[HSE06] B3 aluminum arsenide, gadolinium dopant on an aluminum site (GdAl) (remark: this charge state isn't settled): distance from the Gd atom to its nearest neighbour, As (charge +1) = 2.74 Å, displacement of the Gd atom from the lattice site (charge +1) = 0.63 Å, distance from the Gd atom to its nearest neighbour, As (charge 0) = 2.71 Å, displacement of the Gd atom from the lattice site (charge 0) = 0.19 Å
[DD-RSH-CAM] CuAu-ordered GaAlAs2, gadolinium dopant on an aluminum site (GdAl), chemically ordered alloy: distance from the Gd atom to its nearest neighbour, As (charge 0) = 2.73 Å, displacement of the Gd atom from the lattice site (charge 0) = 0.04 Å